Calculations on a surface Ta atom (bonded to 3 N, and to F and Mo of the adsorbate; 0.1 Å above the adsorbate-free surface's top heavy atom) beside reacted MoF6 (split into F4Mo (on Ta) and 2 × F (on Ta)) on bare θ-TaN(0001), ending in Ta (coverage 1.12 × 10¹⁴ cm⁻²) with r2SCAN+rVV10 (remark: the surface is metastable, as it has a lower form; other products may be lower) yield a shortest bond length Ta-N of 2.23 Å, a longest bond length Ta-N of 2.31 Å, a bond length Ta-F (to the adsorbate) of 2.25 Å and a bond length Ta-Mo (to the adsorbate) of 2.63 Å.